First-principles data

oxygen-vacancy–hydrogen complex near the interface of m-HfO2(001) grown on a-SiO2, interface 1, 0.2 Å deep in the monoclinic HfO2
functional: HISS
remark: one site in one model; a metastable level in HSE06; the defect moves or rebonds away from this site; includes a wider rearrangement of the stack; its depth differs with its charge; the same calculation in HSE06 missed its lab check
E_t − E_V (+1/0, m-HfO2): 5.88 eV
E_t − E_V (0/-1, m-HfO2): 4.54 eV